## Ti3Ir2Zn (P4/mmm)
DFT-r2SCAN results
interband ε2 (0.5 eV): 57
interband ε2 (0.75 eV): 41
interband ε2 (1 eV): 37
interband ε2 (1.25 eV): 29
interband ε2 (1.5 eV): 23
interband ε2 (2 eV): 19

## Zr4NiP (P4/mcc)
DFT-r2SCAN results
interband ε2 (3 eV): 14
interband ε2 (5 eV): 8.7

## Ba2RhZn4 (I4/mmm)
DFT-r2SCAN results
interband ε2 (3 eV): 7.3
interband ε2 (5 eV): 6.1

## NiAuIn2 (P-3m1)
DFT-r2SCAN results
interband ε2 (0.5 eV): 36
interband ε2 (0.75 eV): 38
interband ε2 (1 eV): 31
interband ε2 (1.25 eV): 20
interband ε2 (1.5 eV): 16
interband ε2 (2 eV): 16

## NiInSn (F-43m)
DFT-r2SCAN results
interband ε2 (3 eV): 12
interband ε2 (5 eV): 8.2

## Y2Bi (I4/mmm)
r2SCAN+rVV10 results
interband ε2 (3 eV): 13
interband ε2 (5 eV): 10

## Hf2PdZn6 (P-3m1)
DFT-r2SCAN results
interband ε2 (0.5 eV): 111
interband ε2 (0.75 eV): 75
interband ε2 (1 eV): 48
interband ε2 (1.25 eV): 32
interband ε2 (1.5 eV): 23
interband ε2 (2 eV): 17

## MgWRh6 (P4/mmm)
DFT-r2SCAN results
interband ε2 (0.5 eV): 70
interband ε2 (0.75 eV): 59
interband ε2 (1 eV): 56
interband ε2 (1.25 eV): 55
interband ε2 (1.5 eV): 52
interband ε2 (2 eV): 42